At the BEEF-vdW level, a Si-for-Ga substitution (next to 8 Ga and 4 Hf) in Mg₂HfGa₅ (C2/m, No. 12) (1 out of 20) (remark: doubtful) shows a density of states N(E) averaged over approximately EF ± 0.4 eV of 0.371 states/eV per atom. According to HSE06, a Nb-for-Sb substitution in enargite-type Cu₃SbS₄ (1 out of 4) has a density of states N(E) averaged over approximately EF ± 0.4 eV of 0.014 states/eV per atom. At the HSE06 level, TiCrAs (P6̄2m, No. 189) shows a density of states N(E) averaged over approximately EF ± 0.4 eV of 0.473 states/eV per atom. According to HSE06, a Hg-for-Cu substitution (site 1 of 2) in tetragonal Cu₃AsS₄ (1 out of 15) has a density of states N(E) averaged over approximately EF ± 0.4 eV of 0.156 states/eV per atom. At the HSE12 level, the neutral Ni self-interstitial in BaNi₄Au₈ (I4/mmm, No. 139) (26-atom supercell) shows a density of states N(E) averaged over approximately EF ± 0.4 eV of 0.344 states/eV per atom. At the r2SCAN level, Fe3Ni2Cu (C2) shows a density of states N(E) averaged over approximately EF ± 0.4 eV of 0.693 states/eV per atom, an electron spin polarization in an energy window around EF of -60.37 % and a maximum spin magnetic moment on a single atom of 2.979 Bohr magnetons. At the HSE06+D3(BJ) level, ZrIBr2 (Ama2) (remark: doubtful: the cell's symmetry or starting geometry may have kept it from a lower structure) shows a density of states N(E) averaged over approximately EF ± 0.4 eV of 0.171 states/eV per atom. At the r²SCAN+rVV10+SOC level, a neutral W vacancy defect (site 1 of 3) in TaNbW₆ (Cmmm, No. 65) (32-atom supercell) shows a density of states N(E) averaged over approximately EF ± 0.4 eV of 0.483 states/eV per atom. According to PBEsol, a neutral Mg vacancy defect in MgYSn₂ (I4/mmm, No. 139) (36-atom supercell) has a density of states N(E) averaged over approximately EF ± 0.4 eV of 0.478 states/eV per atom. According to HSE06, a Ni-for-Ag substitution (site 3 of 4) in Ag₂Cu₃In (P3m1, No. 156) (1 out of 16) has a density of states N(E) averaged over approximately EF ± 0.4 eV of 0.259 states/eV per atom. According to r²SCAN+rVV10, a Ga-for-Cu substitution in CoPtPdCu (P4mm, No. 99) (1 out of 8) has a density of states N(E) averaged over approximately EF ± 0.4 eV of 0.667 states/eV per atom, an electron spin polarization in an energy window around EF of -52.65 %, a cell spin magnetic moment of 20.65 Bohr magnetons and a maximum spin magnetic moment on a single atom of 2.226 Bohr magnetons. According to OFR2, Pd5PbSb (P4/mmm) has a density of states N(E) averaged over approximately EF ± 0.4 eV of 0.413 states/eV per atom.